According to HISS, the Oᵢ⁰ defect in Cu₂NiSnO₄ (P2/m) (supercell size: 32 atoms) has a calculated widest gap near the Fermi level of 0.770 eV, a calculated gap between filled and empty levels of 0.770 eV, a net spin moment of the cell of 10 μB and a largest spin moment on one atom of 1.761 μB. At the PBEsol level, Ti substituting for K in cubic perovskite KTaO3 (1 in 8) (remark: doubtful: the moment doesn't fit the electron count, so bands are partly filled on this k-mesh) shows a net spin moment of the cell of 1.897 μB and a largest spin moment on one atom of 1.222 μB.